DFT results

LDA+SOC run on PtRh₂Cu₃ (#156), on the lattice of Ru3Rh2Pt finished: magnetization M = 0.01 μB per atom
r2SCAN run on VZr₂N₃ (#12) finished: magnetization M = 0.36 μB per atom
PBEsol run on RhKF₆ (#148), at 15 GPa finished: magnetization M = 0.25 μB per atom
v2-sregTM run on Ta3Co2In3 (P-62m) finished: magnetization M = 0.26 μB per atom
LDA run on η-Mn3N2 (I4/mmm), -2.4% uniaxial strain along [001] finished: magnetization M = 0.00 μB per atom
PBEsol+SOC run on CoFeB (#46) finished: magnetization M = 1.02 μB per atom
PBEsol run on CoNb₂ (#69) finished: magnetization M = 0.06 μB per atom
r2SCAN run on RuKCs₂H₆ (#225) finished: magnetization M = 0.10 μB per atom
rev-vdW-DF2 run on MnRu2Ga (R-3m) finished: magnetization M = 0.00 μB per atom
rMS-RPBEl run on GaCrIr₂O₈ (#71) finished: magnetization M = 0.10 μB per atom
PBEsol run on Mn3WB8 (Fmmm) finished: magnetization M = 0.49 μB per atom
HSE06 run on SnNiF₆ (#148), at 10 GPa finished: magnetization M = 0.25 μB per atom